Calculated properties

When the (210) surface plane of Zr₄TaAl₃ in I4/mcm is calculated with r2SCAN meta-GGA, the vacuum work function is 4.03 eV.
We ran r2SCAN meta-GGA on the (101) surface of Ti2Sn3 in Cmce and found that its vacuum work function is 4.31 eV.
When the (100) surface of Pd2In in Pnma is calculated with r2SCAN meta-GGA, the vacuum work function is 4.30 eV.
We ran r2SCAN meta-GGA on the (102) surface plane of FeCo₂ in P4/mmm and found that its vacuum work function is 4.47 eV.
When the (010) surface plane of Zr₂ZnN in Cmcm is calculated with r2SCAN meta-GGA, the vacuum work function is 4.67 eV.
We ran r2SCAN meta-GGA on the (010) surface of La6PtAg5 in Cmmm and found that its vacuum work function is 2.86 eV.
We ran r2SCAN meta-GGA on the (100) surface plane of Sc₆Co₂Al in Immm and found that its vacuum work function is 2.87 eV.
When the (100) surface plane of Ho₃AlC₃ in Pnma is calculated with r2SCAN+D4, the vacuum work function is 2.96 eV.
We ran DFT-LDA on the (210) surface plane of C15 TaV₂ and found that its vacuum work function is 4.08 eV.
We ran r2SCAN meta-GGA on the (130) surface plane of Ti₃CSb in Cmcm and found that its vacuum work function is 4.05 eV.
When the (311̄) surface plane of Zr₂Ta₂C₃ in C2/m is calculated with r2SCAN meta-GGA, the vacuum work function is 3.79 eV.
When the (101) surface plane of HfMoGe in Pnma is calculated with DFT (PBEsol), the vacuum work function is 3.90 eV.